First-principles data

crystal; symmetry; system; method; mean electron mass [m_e]
LiIn2S3I; Cm; -; r2SCAN meta-GGA; 0.29
monoclinic Al2Ti2O7; No. 15; uniaxially strained by +2.25% along [001], zero transverse strain; r2SCAN meta-GGA; 2.45